{"compound": "BiSO3F", "space_group": "No. 11", "system": "(0 1 0) facet, 14.2 Å thick", "method": "HSE06", "calculated smallest direct gap [eV]": 4.284}
{"compound": "Y4Co4Ga", "space_group": "No. 12", "method": "r²SCAN", "density of states within about 0.4 eV of the Fermi level [states/eV per atom]": 0.970}
{"compound": "NiAg2Cu4", "space_group": "I4mm", "system": "(100) surface, 5.5 Å film", "method": "LDA", "density of states within about 0.2 eV of the Fermi level [states/eV per atom]": 0.541}
{"compound": "BaZnIn", "space_group": "No. 12", "method": "PBEsol", "shortest distance between two atoms [Å]": 2.646}
{"compound": "IrCoGa2", "space_group": "No. 123", "system": "(1 1 0) facet, 6.3 Å thick", "method": "r²SCAN+rVV10", "density of states within about 0.2 eV of the Fermi level [states/eV per atom]": 0.351, "spin polarisation near the Fermi level [%]": 10.58, "largest spin moment on one atom [μB]": 1.690}
{"compound": "Ag4Zn2Al", "space_group": "No. 65", "method": "r²SCAN", "remark": "doubtful", "density of states within about 0.4 eV of the Fermi level [states/eV per atom]": 0.262}
{"compound": "CrRh8", "system": "(100) film, about 8 Å thick ({110} on the underlying cubic axes), with Co for the outermost Rh", "method": "LDA", "remark": "doubtful", "net magnetic moment [μB/atom]": 0.6}
{"compound": "TiMoAl4", "space_group": "No. 74", "system": "(1 1 0) facet, 8.2 Å thick", "method": "LDA", "remark": "doubtful: it includes the strain energy of another functional's geometry", "surface energy [J/m2]": 2.1}
{"compound": "LiAgAlGaS4", "space_group": "No. 82", "method": "rSCAN", "calculated band gap [eV]": 2.8}
{"compound": "In2Al4P5Sb", "space_group": "No. 156", "system": "V_Al (q = 0) center (site 1 of 4), 36 atoms per supercell, pure elements as reference", "method": "SCAN+rVV10", "remark": "doubtful: it includes the strain energy of another functional's geometry", "formation energy [eV]": 2.1}
{"compound": "CdIn2S2Se2", "space_group": "No. 5", "system": "V_Cd (q = 0) center, 35 atoms per supercell", "method": "r²SCANh", "calculated widest gap near the Fermi level [eV]": 1.202, "calculated gap between filled and empty levels [eV]": 0.574, "net spin moment of the cell [μB]": 2, "largest spin moment on one atom [μB]": 0.436, "measured": "undoped CdIn2S2Se2 (phase not stated): band gap 1.95 eV (298 K)"}
{"compound": "ScHf2NbO8", "space_group": "No. 5", "system": "F_O center (4-fold site), site fraction 1/16", "method": "r²SCAN+rVV10", "remark": "doubtful: the result may have an error that comes from the set-up or the analysis", "largest spin moment on one atom [μB]": 0.528}